DFT-r2SCAN gives Ca3ZnO4 (Cmmm, #65) an energy above the hull (EAH) of 87 meV per atom, a crystal binding energy relative to isolated atoms of 5.12 eV per atom and a density ρ of 4.08 g/cm^3.